{"formula": "La6Au3Cd2Cu10Sn9", "sg": "C2", "case": "close pair", "xc": "r²SCAN+SOC", "electronic density of states near the Fermi level (within about 0.4 eV) [states/eV per atom]": 0.412}
{"formula": "GaGe7Zr4", "sg": "C2, monoclinic", "case": "hafnium incorporated on the zirconium sublattice (Hf_Zr) (next to 10 Ge), 1 in 16", "xc": "DFT-PBEsol", "electronic density of states near the Fermi level (within about 0.4 eV) [states/eV per atom]": 0.236}
{"formula": "Au3Ba2MgZn4", "sg": "P-4m2, tetragonal", "xc": "rMS-RPBEl", "electronic density of states near the Fermi level (within about 0.4 eV) [states/eV per atom]": 0.511}
{"formula": "HfNbZn2", "sg": "P4/mmm", "case": "neutral Zn vacancy, 32-atom cell", "xc": "vdW-DF-C09", "electronic density of states near the Fermi level (within about 0.4 eV) [states/eV per atom]": 0.721}
{"formula": "WRh5", "sg": "Amm2", "xc": "r²SCAN+SOC", "electronic density of states near the Fermi level (within about 0.4 eV) [states/eV per atom]": 1.012}
{"formula": "GeHfMo", "sg": "Pnma, orthorhombic", "xc": "BEEF-vdW", "electronic density of states near the Fermi level (within about 0.4 eV) [states/eV per atom]": 0.476}
{"formula": "Pt2In3", "sg": "P-3m1", "case": "Ta substituting for In (6-fold site), 1 in 18", "xc": "hybrid DFT (HSE06)", "electronic density of states near the Fermi level (within about 0.4 eV) [states/eV per atom]": 0.245}
{"formula": "NbSe7TeW3", "sg": "P3m1, trigonal", "case": "neutral tungsten vacancy (V_W) (site 2 of 3), 48-atom cell", "xc": "DFT (r2SCAN)", "electronic density of states near the Fermi level (within about 0.4 eV) [states/eV per atom]": 0.308}